Computed values

Within r2SCAN, cadmium metastannate [R3c, rhombohedral] is found to have a static dielectric constant ε0 of 15.5. Cs₃NbO₂S₂ [Imm2, orthorhombic] was studied in PET-OMat-S (machine-learned potential), where its volume per atom equals 38.3 Å³ per atom. Within B1WC, MgCd₅S₂Te₄ [P3m1, trigonal] is found to have a theoretical minimum direct energy gap of 1.056 eV. CdTaN₂ [P4/mmm, tetragonal] was studied in PET-OMat-S (machine-learned potential), where its E_f equals -0.07 eV/atom. Within optPBE-vdW, ordered Cu₂Si₀.₅Ge₀.₅Te₃ [Cm, monoclinic] is found to have a density of states within about 0.4 eV of the Fermi energy of 0.275 states/eV per atom and an enthalpy of mixing ΔH_mix from the Imm2 end members Cu₂GeTe₃ and Cu₂SiTe₃ of -1.214 meV/atom. Zr2Zn3Ga [Pmm2] was studied in r2SCAN+SOC, where its E_f equals -0.46 eV/atom. PdIn3 [Cmcm] was studied in SG4 (remark: doubtful: it relaxed to a cell whose proportions differ from the given one's by over 8%), where its volume per atom equals 22.6 Å³ per atom. Within HSE06+D3(BJ), Nb₂Se [P4/nmm, tetragonal] is found to have a theoretical electronic band gap of 0.00 eV.